With GGA-PBEsol, we obtain for tetragonal HfPd2NiGe2 (P-4m2) a V/N of 15.9 Å3/atom.
With r²SCAN, we obtain for orthorhombic Ba4CuPdSi6 (Fmm2) a bulk elastic modulus of 60 GPa.